## ZnHfN2 (I-42d), biaxially strained by +1.6% in the (001) plane
r2SCAN meta-GGA results
energy relative to the unstrained cell: 3.163 meV/atom
mean in-plane stress, positive in tension: 2.309 GPa

## boron nitride (Fm-3m)
AFQMC results
cohesive energy: 4.835 eV/atom
experiment: BN (zincblende, F-43m): cohesive energy 6.8 eV per atom

## Hf2PdNi3Al2 (P-4m2)
PET-OMat-S (machine-learned potential) results
volume: 14.7 Å³/atom

## ordered Mo0.75W0.25N (P-6m2), ε_[11-20] = -1.6%, uniaxial
PET-OMat-S (machine-learned potential) results
remark: without LO-TO splitting
top optical phonon: 616 cm-1

## Ga3AlBP5 (R3m)
r2SCAN meta-GGA results
volume: 18.6 Å³/atom

## Pb2SiO4 (I4/mmm)
vdW-DF3-opt2 results
remark: without LO-TO splitting
top optical phonon: 635 cm-1

## ordered YSb0.2As0.8 (Immm)
SevenNet-l3i5 (machine-learned potential) results
lowest optical phonon at the zone centre (negative if imaginary): 56.09 cm⁻¹

## Hf3Mn2In (Cmmm)
r2SCAN meta-GGA results
remark: doubtful: a missing or small moment may come from starting with too little spin, or none
energy of formation: 0.00 eV/atom

## zinc-blende AlP (F-43m), +4.5% shear strain between [110] and [001]
DFT-LDA results
mean electronic relative permittivity: 8.454
long-wavelength refractive index (mean over directions): 2.908
experiment: unstrained AlP (F-43m): refractive index 3.03 (near the band-gap wavelength); unstrained AlP (sphalerite, F-43m): electronic permittivity 7.5 (derived from refractive index measurements)

## V2CO (R3m)
DFT-LDA results
volume: 8.6 Å³/atom

## SrNiGe (P4/nmm)
MACE-MPA-0 (machine-learned potential) results
energy of formation: -0.46 eV/atom

## NbFe5 (F-43m), at 6 GPa
HSE06 hybrid DFT results
remark: without LO-TO splitting
top optical phonon: 444 cm-1

## NaAgF2 (P21/m), ε_[100] = -1%, uniaxial
DFT (PBEsol) results
remark: doubtful
static permittivity: 11.0

## ordered Ga0.4Al0.6P0.2As0.8 (R3m)
r2SCAN meta-GGA results
mean electron mass: 0.35 m_e

## Sr2Li2AsPO8 (Amm2)
M11-L results
mean electron mass: 0.59 m_e

## In3GaAs4 (Pmm2)
PET-MAD-S 1.6 (machine-learned potential) results
energy of formation: -0.38 eV/atom

## CoGaGe (F-43m)
DFT-LDA results
bulk modulus: 154 GPa

## Rb2SeCl4IBr (I4mm)
HSE06 hybrid DFT results
calculated band gap: 2.38 eV

## BiSb3S4Te2 (Cm), ε_[010] = -1%, uniaxial
r2SCAN+D3(BJ) results
lowest optical phonon at the zone centre (negative if imaginary): 37.53 cm⁻¹

## Zr2Ti2PbAs (I4mm), keeping the Zr2Ti2PbSb lattice
DFT (PBEsol) results
density of states within about 0.2 eV of the Fermi level: 0.888 states/eV per atom

## Zr4In3 (P6/mmm)
MS0 results
density of states within about 0.2 eV of the Fermi level: 0.376 states/eV per atom

## stannite Cu2HgGeS4, biaxially strained by +1% in the (110) plane
r2SCAN meta-GGA results
lowest optical phonon at the zone centre (negative if imaginary): 43.82 cm⁻¹

## ordered Zr0.5Ti0.5WSi (P4mm)
revTPSS results
density of states within about 0.2 eV of the Fermi level: 0.626 states/eV per atom

## TiZrTaSe6 (P3m1)
r2SCAN meta-GGA results
remark: doubtful: it includes the strain energy of another functional's geometry
energy of formation: -1.23 eV/atom